Calculated properties

crystal & case & method & remark & electron-impact ionization rate constant (Maxwellian EEDF, Te = 2 eV) [m³/s] & electron-impact ionization rate constant (Maxwellian EEDF, Te = 3 eV) [m³/s] & electron-impact ionization rate constant (Maxwellian EEDF, Te = 5 eV) [m³/s] & electron-impact ionization rate constant (Maxwellian EEDF, Te = 10 eV) [m³/s] \\
\hline
gaseous ZrCl3(NEtMe) & name: trichloro(ethylmethylamido)zirconium & binary-encounter-Bethe (BEB) theory on G0W0 levels//ωB97X-D3(BJ) & not checked against measurements & 5e-16 & 4.7e-15 & 3.3e-14 & 1.8e-13 \\
gaseous CoCp(chd) & name: (1,3-cyclohexadiene)(cyclopentadienyl)cobalt & binary-encounter-Bethe (BEB) theory on Hartree-Fock orbitals with an ωB97M-V threshold & not checked against measurements; its ionization threshold is unsure & 1.2e-15 & 7.1e-15 & 3.8e-14 & 1.8e-13 \\